r²SCAN run on GdFeCoSi2 (#119) finished: magnetic moment = 1.39 μB per atom
r²SCAN run on V2AuN (#166) finished: magnetic moment = 0.00 μB per atom